DFT results

β-phase Si3N4(0001) with surface group densities of 6.0 nm⁻² (NH2) and 6.0 nm⁻² (NH), reaction N-TaCl4* + NH3 → N-TaCl3(NH2)* + HCl (co-reactant's ligand exchange; following N-H* + TaCl5 → N-TaCl4* + HCl; the grafted Ta is bonded to one N of the surface; one surface proton has also moved), 1.50 nm² cell | transition-state theory on r2SCAN+rVV10 (remark: this method missed its lab check on barriers; the products lie above the transition state; the saddle may be that of another motion) | log10 of the reaction rate per free site in s⁻¹ from the gas at 1 Torr and 200 °C: -1.8 | log10 of the reaction rate per free site in s⁻¹ from the gas at 1 Torr and 300 °C: -1.2 | log10 of the reaction rate per free site in s⁻¹ from the gas at 1 Torr and 400 °C: -0.8 | log10 k (s⁻¹) for barrier crossing from the adsorbed state, 100 °C: -3.7 | log10 k (s⁻¹) for barrier crossing from the adsorbed state, 200 °C: -0.4 | log10 k (s⁻¹) for barrier crossing from the adsorbed state, 300 °C: 1.7
amorphous In2O3 (a-In2O3), O atom (bonded to 4 In; 2.73 Å from the defect) at an O vacancy holding two H (charge 0; as two H on metals; the missing O was bonded to 4 In; nearest metals In at 2.0 Å, In at 2.1 Å, In at 2.9 Å, In at 3.2 Å and In at 3.6 Å) | r2SCAN (remark: not checked against measurements; a learned potential made the glass; the structure isn't a minimum in HSE06; with the core hole its sign may differ) | initial-state ΔBE(O 1s) vs. the O mean in the defect-free film: 0.49 eV | initial-state contribution to the O 1s binding energy shift, referenced to the same atom with no defect present: -0.02 eV
GaEt3 adsorbed on Si(100)-(2×1), with one H on each dimer atom, coverage 0.85 per nm², intact | rev-vdW-DF2//r2SCAN+rVV10 (remark: not checked against measurements) | energy of adsorption, negative when adsorption is favorable: -0.61 eV
gas-phase reaction SnMe3(NEt2) → SnHMe3 + EtN=CHMe | transition-state theory on ωB97M-V//PBE0-D3(BJ) (remark: not checked against measurements) | log10 k_uni (s⁻¹) in the high-pressure limit at 200 °C: -14.3 | log10 k_uni (s⁻¹) in the high-pressure limit at 300 °C: -9.4 | log10 k_uni (s⁻¹) in the high-pressure limit at 400 °C: -6.0
Ru(acac)2(CO)2 adsorbed on Ru(10-15), acac: acetylacetonate | detailed balance with unit sticking on optB88-vdW//rev-vdW-DF2 (remark: the same calculation in rev-vdW-DF2 missed its lab check on binding energies; some starts fell apart, so it may be short-lived) | lg(k_des/s⁻¹) at T = 200 °C: -14.9 | lg(k_des/s⁻¹) at T = 300 °C: -8.6 | lg(k_des/s⁻¹) at T = 400 °C: -4.2
the gas-phase ligand exchange BCl3 + BH3 → BHCl2 + BH2Cl | ωB97X-D3(BJ) | distance between the B and Cl atoms of the reacting bond in the first reactant: 1.74 Å | Mayer bond index for the B-Cl bond that reacts in the first reactant: 1.33 | net charge on the B atom in reactant 1 by Hirshfeld partitioning: 0.16 e | d(B–H) of the reacting bond in the second reactant: 1.20 Å | second-reactant Mayer bond order for the B–H bond that undergoes reaction: 0.98 | Hirshfeld charge of the boron atom in the second reactant: 0.18 e
aqueous-phase [Hf(H3SiO4)(OH)(H2O)5]2+, distorted pentagonal bipyramidal, singlet, ligand bound by 1 O, protonated at O ×3; ligand, in any protonation state: silicate | B3LYP-D4/C-PCM with no outer waters | highest harmonic vibrational frequency: 3826 cm⁻¹
S-substituted InP (F-43m, 1.56% S occupancy on the P site, 3.1×10²⁰ cm⁻³), periodic array of neutral dopants, at the undoped r2SCAN+rVV10 lattice, no spin-orbit coupling | TASK on r2SCAN geometries (remark: the same calculation in HSE06 missed its lab check; the sampled k-points may miss some valleys) | m*_opt (electrons): 0.258 m_e | unscreened plasma energy ħω_p: 1.28 eV
InGaZnO4 (IGZO) in P2/m, #10, P_O defect, with its cations ordered, on the O site with 3 In + 1 Zn neighbours at a mean 2.12 Å, net spin 0 μB at charge +7 and 1 μB at charge +6, in a metastable form at charge +6 | r2SCAN (remark: it has rearranged away from the named sites; one charge is never the lowest (negative U); an unsure charge correction; such values missed their lab check) | Franck–Condon shift dFC in charge state +7, from the geometry of charge state +6: 1.07 eV | Huang–Rhys factor on the q = +7 potential energy surface, starting from the q = +6 structure: 51 | effective vibrational energy ħΩ of the charge +7 state along the +7/+6 configuration coordinate: 17 meV | effective vibrational energy ħΩ of the charge +6 state along the +7/+6 configuration coordinate: 15 meV
CaPtGa in Pnma, #62, r2SCAN structure, axes b < a < c | r2SCAN + SOC | ballistic-limit conductance per cross-sectional area, current crossing the (001) plane: 0.290 ×10¹⁵ S/m² | ballistic-limit conductance per cross-sectional area, current crossing the (100) plane: 0.395 ×10¹⁵ S/m² | ballistic-limit conductance per cross-sectional area, current crossing the (010) plane: 0.532 ×10¹⁵ S/m² | ballistic-limit conductance per cross-sectional area, current crossing the (110) plane: 0.522 ×10¹⁵ S/m² | ballistic-limit conductance per cross-sectional area, current crossing the (101) plane: 0.370 ×10¹⁵ S/m² | ballistic-limit conductance per cross-sectional area, current crossing the (011) plane: 0.478 ×10¹⁵ S/m²
Al5Mo in R-3c, #167, Mo_i defect | r2SCAN + dilute-defect thermodynamics (remark: not checked against measurements; a host atom left its site as it relaxed; may depend on the cell's size) | effective energy of formation of the defect at low temperature, stoichiometric crystal: 6.50 eV
reaction Sc(SH)3(g) → Sc(SH)2(g) + SH(g) | CCSD(T)//ωB97X-D3(BJ) (remark: not checked against measurements) | ΔE_diss(0 K): 4.06 eV
gas-phase reaction Mo(OMe)6 + H2O → Mo(OH)(OMe)5 + MeOH | r2SCAN-D4//PBE0-D3(BJ) (remark: not checked against measurements; the barrier from the reactants' complex may be much higher) | one-step enthalpic barrier at 298 K, measured from the isolated reactants: 46.3 kJ/mol
step in which adsorbed CH2CO and adsorbed O react to give adsorbed CHCO and adsorbed OH on Mo(110) | harmonic transition-state theory on optB88-vdW//rev-vdW-DF2 (remark: the same calculation in rev-vdW-DF2 missed its lab check on barriers) | 200 °C forward rate constant per site at unit coverages, log10(k/s⁻¹): -2.2 | 300 °C forward rate constant per site at unit coverages, log10(k/s⁻¹): 0.6 | 400 °C forward rate constant per site at unit coverages, log10(k/s⁻¹): 2.5 | log10 of the backward rate constant in site⁻¹ s⁻¹ at 300 °C and unit coverages: 5.8
polar orthorhombic (Pca21) HfO2 with Ti on 12.5% of the cation sites, stress-free, one quasi-random Hf28Ti4O64 cell, single domain, axis 1 the long one and 3 along the polarization as counted from fluorite | r2SCAN+rVV10 (remark: functionals disagree widely) | frozen-ion piezoelectric constant e33: 0.65 C/m² | internal-strain term of e33: -2.48 C/m²
h-boron nitride in P63/mmc, #194, Ti_B defect | r2SCAN+rVV10 with HSE06 band edges (remark: this method missed its lab check on levels) | ZPL position for hole capture by a center of charge 0: 3.27 eV | relaxation energy for hole capture in charge state 0: 0.56 eV | avg. phonon energy (h⁺ capture at q = 0): 110 meV | lower limit of the Huang-Rhys parameter for hole capture at q = 0: 5.1 | ΔEb (classical, nonradiative hole capture, q = 0): 3.27 eV | emission FWHM at 300 K for hole capture in charge state 0: 0.59 eV
MoOCl4 adsorbed on monolayer MoS2 (freestanding), coverage 0.72 per nm², intact | r2SCAN+rVV10 (remark: the gap nearly closes, so it's sensitive to the cell and method) | shortest adsorbate-surface Mo(ads)···S(surf) contact (non-bonded): 4.08 Å | largest change in Mo–Cl bond distance upon adsorption: 0.004 Å | largest change in Mo–O bond distance upon adsorption: -0.001 Å
the aqueous equilibrium [Ni(C6H6O7)(H2O)3] ⇌ [Ni(C6H5O7)(H2O)3]⁻ + H⁺, ligand, in any protonation state: citrate | PBE0-D3(BJ)/SMD//B3LYP-D4 with no outer waters and a literature proton hydration energy (remark: the same calculation in ωB97M-V/SMD missed its lab check; the method's mean absolute error on like measurements is 4.1 log units) | acidity constant pK_a at 25 °C: 4.3
O-doped GaN (P63mc, 1.39% of N sites substituted, 6.1×10²⁰ cm⁻³), periodic array of neutral dopants, at the undoped r2SCAN lattice, no spin-orbit coupling | TASK on r2SCAN geometries (remark: not checked against measurements) | height of the Fermi level above the conduction band bottom: 0.925 eV
clean AlAs (110), reaction Ga(CH3)3(g) → Ga(CH3)2* + CH3* (dissociative adsorption; Ga(CH3)2 goes to the As atom and CH3 to the Al atom) at two bonded surface atoms (bare Al and bare As), 1.36 nm² cell | RPBE//r2SCAN+rVV10 (remark: not checked against measurements) | ΔE_rxn from the separated reactants to the product: -0.42 eV
wurtzite Al0.75Sc0.25N with Si on 6.25% of the cation sites and compensating vacancies on 2.08% of the cation sites, (0001) film at 0% biaxial strain, one quasi-random Al32Sc12Si3N48 cell | r2SCAN+rVV10 | average Bader charge of Al: 2.50 e | average Bader charge of Sc: 1.89 e | average Bader charge of Si: 3.13 e | average Bader charge of N: -2.33 e
addition of H2O to aqueous [GeCl3(OH)] with loss of H⁺ to form [GeCl3(OH)2]⁻ | ωB97M-V/SMD//B3LYP-D4 with no outer waters and a literature proton hydration energy (remark: this method missed its lab check; the method's mean absolute error on like measurements is 4.1 log units) | acidity constant pK_a at 25 °C: -1.8 | standard reaction Gibbs energy at 25 °C: -10.5 kJ/mol
gaseous BiBr, name: bismuth monobromide | binary-encounter-Bethe (BEB) theory on Hartree-Fock orbitals with an ωB97M-V threshold (remark: not checked against measurements) | 10 eV total electron ionisation (EI) cross-section: 0.724 Å² | 12 eV total electron ionisation (EI) cross-section: 1.64 Å² | 15 eV total electron ionisation (EI) cross-section: 3.59 Å² | 20 eV total electron ionisation (EI) cross-section: 5.94 Å² | 30 eV total electron ionisation (EI) cross-section: 8.40 Å² | 50 eV total electron ionisation (EI) cross-section: 9.58 Å²
a free-standing (010) film of 12 cation layers cut from polar orthorhombic (Pca21) HfO2, polar axis c, bare | r2SCAN+rVV10 (remark: not checked against measurements) | avg. cation Bader charge, cation layer no. 1 from surface, avg. of both faces: 2.57 e | avg. cation Bader charge, cation layer no. 2 from surface, avg. of both faces: 2.65 e | avg. cation Bader charge, cation layer no. 3 from surface, avg. of both faces: 2.66 e | avg. cation Bader charge, cation layer no. 4 from surface, avg. of both faces: 2.66 e | avg. cation Bader charge, cation layer no. 5 from surface, avg. of both faces: 2.66 e | avg. cation Bader charge, cation layer no. 6 from surface, avg. of both faces: 2.66 e
HNEt2 adsorbed on bare W(110), coverage 0.88 per nm², intact | rev-vdW-DF2 (remark: the same calculation in r2SCAN+rVV10 missed its lab check) | energy of adsorption, negative when adsorption is favorable: -1.42 eV
the reaction AlClI* → AlI* + Cl* on Al-terminated Al3Ta(110) | RPBE//rev-vdW-DF2 | barrier height from the adsorbed reactant to the transition state: 0.50 eV
isolated GaN(0001) slab of 6 cation planes built from the P6_3mc wurtzite phase, 2×2 cell, with 3 × (Cl⁻ added on the positive face and H⁺ added on the negative face) per 35 Å² cell | r2SCAN+rVV10 (remark: not checked against measurements) | average cation Bader charge in cation layer 1 (counted from the positive polar surface): 1.63 e | average cation Bader charge in cation layer 2 (counted from the positive polar surface): 1.62 e | average cation Bader charge in cation layer 3 (counted from the positive polar surface): 1.62 e | average cation Bader charge in cation layer 4 (counted from the positive polar surface): 1.62 e | average cation Bader charge in cation layer 5 (counted from the positive polar surface): 1.62 e | average cation Bader charge in cation layer 6 (counted from the positive polar surface): 1.63 e
cubic diamond (carbon), S_C defect, in its lowest form at each charge | HSE06 | relaxation volume (charge state +1, electron reservoir at the VBM): 7.9 Å^3 | V_rel (q = +1, EF = CBM): 8.8 Å^3 | sensitivity of the defect formation energy to biaxial tensile strain in the (001) plane, charge state +1, electron chemical potential at the VBM: -410 meV/% | minimum ∂E_form/∂ε over orientations, uniaxial tension along [110] with lateral relaxation, charge state +1, Fermi level at Ev: -231 meV/% | max ∂E_form/∂ε for [110] uniaxial stress, tension positive, maximum taken over orientations, charge state q = +1, εF = VBM: -175 meV/%
the gas-phase reaction Ti(NMe2)3(NEt2) → Ti(NMe2)2(NEt2) + NMe2 | a collision-limit estimate on ωB97M-V//PBE0-D3(BJ) (remark: not checked against measurements; unsure, as CCSD(T) disagrees) | upper bound on log10(k∞/s⁻¹) at 200 °C: -15.2 | upper bound on log10(k∞/s⁻¹) at 300 °C: -9.2 | upper bound on log10(k∞/s⁻¹) at 400 °C: -4.9
formation of RhH(SiH3)Cl(CO) from RhCl(CO) and SiH4 by gas-phase oxidative addition | CCSD(T)//ωB97X-D3(BJ) (remark: the same calculation in ωB97M-V missed its lab check on transition metals' reaction enthalpies) | enthalpy change of the reaction at 298 K: -191.2 kJ/mol
AlHI2 adsorbed on Al/Sc-terminated Al3Sc(111) | RPBE//rev-vdW-DF2 (remark: the same calculation in rev-vdW-DF2 missed its lab check; some starts fell apart, so it may be short-lived) | Ead (negative = bound): -1.23 eV | reaction energy of formation from solid aluminum, gaseous HI and gaseous H2: -2.68 eV
amorphous In-Zn mixed oxide with a molar In-to-Zn ratio of 1:3, O atom (bonded to 2 In and 2 Zn; 3.80 Å from the defect) at an O vacancy holding two H (charge +2; as one H on metal and a hydroxyl; the missing O was bonded to 1 In and 3 Zn; nearest metals Zn at 2.0 Å, Zn at 2.3 Å, Zn at 2.4 Å, In at 2.4 Å and Zn at 3.2 Å) | r2SCAN (remark: not checked against measurements; a learned potential made the glass; without the cell's charged background, about 0.2 eV higher per unit of positive charge; with the core hole its sign may differ) | initial-state ΔBE(O 1s) vs. the O mean in the defect-free film: 0.07 eV | initial-state contribution to the O 1s binding energy shift, referenced to the same atom with no defect present: 0.09 eV